First-principles data

Q: What does r2SCAN on HSE06 geometries give for interstitial Co (Coᵢ) in silicon (charge 0, spin 1/2, about D3d symmetry, nucleus: Si with 4 Si at 2.36 Å, 5.88 Å from the atom with the most spin, mean of 2 alike) (remark: not HSE06's ground state; the isotropic part lacks core polarization)?
A: The isotropic ²⁹Si hyperfine parameter A_iso is -1.33 MHz and the axial component b of the ²⁹Si hyperfine tensor (A∥ = a + 2b) is -0.26 MHz.

Q: What does PBEsol on HSE06 geometries give for Au on Si's site in 3C-SiC in F-43m (3C polytype, charge 0, spin 3/2, about Td symmetry, nucleus: Si with 4 C at 1.89 Å, 4.36 Å from the atom with the most spin, mean of 6 alike) (remark: the isotropic part lacks core polarization)?
A: The isotropic ²⁹Si hyperfine parameter A_iso is 0.34 MHz and the axial component b of the ²⁹Si hyperfine tensor (A∥ = a + 2b) is -0.09 MHz.

Q: What does PBEsol on HSE06 geometries give for As on Si's site next to Hf on Si's site in alpha-quartz SiO2 in P3221 (charge 0, spin 1/2, about C1 symmetry, nucleus: Si with 4 O at 1.61 to 1.62 Å, 3.11 Å from the atom with the most spin) (remark: this charge is never the stable one; the isotropic part lacks core polarization)?
A: The isotropic ²⁹Si hyperfine parameter A_iso is -18.8 MHz and the axial component b of the ²⁹Si hyperfine tensor (A∥ = a + 2b) is -2.72 MHz.